{"formula": "α-Al2O3(0001) slab with a fluorinated surface holding 15.3 F per nm²", "case": "ligand transfer F* + SiCl4 → Cl* + SiFCl3, which hands Cl to a top Al atom (originally bonded to 3 O and 3 F), surface unit cell of 1.37 nm²", "xc": "r²SCAN+rVV10", "remark": "a surface atom is also pulled from its site; the product has a lower form", "bond distance of the new Cl–Al bond in the final state [angstrom]": 2.05}
{"formula": "AlOF in amorphous form", "case": "ligand transfer F* + SiHCl(CH3)2 → Cl* + SiHF(CH3)2, which hands Cl to a top Al atom (originally bonded to 4 F and 2 O), surface unit cell of 1.39 nm²", "xc": "r²SCAN+rVV10", "remark": "one site of one small amorphous model; the starting site has a lower form", "bond distance of the new Cl–Al bond in the final state [angstrom]": 2.60}
{"formula": "α-AlF3, (11-20) surface", "case": "ligand transfer F* + TiCl4 → Cl* + TiFCl3, which hands Cl to a top Al atom (originally bonded to 5 F), surface unit cell of 1.39 nm²", "xc": "r²SCAN+rVV10", "bond distance of the new Cl–Al bond in the final state [angstrom]": 2.10}